With r2SCAN+U, we obtain for ZnNiVO<sub>4</sub> (space group C222<sub>1</sub>) an energy separation to the next valence band of the same spin of 0.00 eV.
Calculations on CsBe<sub>2</sub>PuF<sub>8</sub> (space group R32) with DFT (r2SCAN) yield an energy separation to the next valence band of the same spin of 0.21 eV.
With r2SCAN+rVV10, we obtain for Tl<sub>2</sub>Cu<sub>3</sub>FeTe<sub>4</sub> (space group C222) an energy separation to the next valence band of the same spin of 0.04 eV.
With r2SCAN+U+rVV10, we obtain for ilesite (MnSO<sub>4</sub>·4H<sub>2</sub>O) an energy separation to the next valence band of the same spin of 0.00 eV.